compound; case; method; remark; removal energy at the easiest site found, with any ligands taken from the surface [eV]
Si(111):Cl, one Cl on each top Si atom, after substituting F for 2.6 Cl per nm²; removal of one surface atom as SiF(g), 1.15 nm² surface cell; HSE06//r2SCAN+rVV10; "not checked against measurements; an upper bound"; 6.11
TiN(111), with a full layer of O in the places of the next N, after adsorbing 3.2 F per nm²; removal of one surface atom as TiF(g), 0.93 nm² surface cell; rev-vdW-DF2//r2SCAN+rVV10; "not checked against measurements; a rebuilt layer, which a real surface needn't reach; an upper bound"; 8.20